DFT results

When LaLu3O6 in R3 is calculated with r2SCANh, the theoretical direct gap Eg^dir is 5.55 eV, the density ρ is 8.79 g/cm³ and the energy above the lowest-energy combination of other phases is 52 meV per atom.
We ran HSE on Li5TaS4Cl2 in Amm2 and found that its theoretical direct gap Eg^dir is 3.38 eV, its density ρ is 2.88 g/cm³ and its energy above the lowest-energy combination of other phases is 43 meV per atom.
When B3Ca2H13 in P1 is calculated with HSE, the theoretical direct gap Eg^dir is 3.94 eV.
When KTlH2S2 in I4/m is calculated with HSE, the theoretical direct gap Eg^dir is 2.75 eV.